crystal & functional & remark & thermochemical threshold energy at 0 K [eV] \\
\hline
the gas-phase dissociative electron attachment e⁻ + ZrCl(NMe2)2 → ZrCl(NMe2)⁻ + NMe2 & B2GP-PLYP-D3(BJ)//ωB97X-D3(BJ) & not checked against measurements & 3.30 \\